Computed values

Formula, Space group, Functional, Energy separation between the two highest valence bands [eV]
wurtz-stannite AgCd2GaSe4, "Pmn21, #31", r2SCAN+rVV10, 0.01
Ni1 Sb1 Sm1, "F-43m, #216", r2SCAN meta-GGA, 0.00
Nb1 O4 Sb1, "Pna21, #33", r2SCAN meta-GGA, 0.07
SnB2O3F2, P31m, r2SCAN meta-GGA, 1.59
H1 I1 K2 S1, "P21/m, #11", r2SCAN+rVV10, 0.01
half-Heusler ScAuSn, F-43m, r2SCAN meta-GGA, 0.00
C6H6N4O4, "Cc, #9", r2SCAN+rVV10, 0.08
Cu10 S13 Sb4 Zn2, "I-42m, #121", r2SCAN meta-GGA, 0.00